Crystal & Theory & Remark & Activation energy for migration of the Cl–vacancy pair on Mo sites along [-111] [eV] & Activation energy for migration of the Cl–vacancy pair on Mo sites along [1-45] [eV] & Cl interstitial(cy) migration barrier along [-111] [eV] & Cl interstitial(cy) migration barrier along [1-45] [eV] \\
\hline
Cl diffusion along the Σ7 (321)[-111] symmetric tilt grain boundary in bcc Mo & r2SCAN & this method missed its lab check & 2.23 & 2.47 & 0.65 & 3.15 \\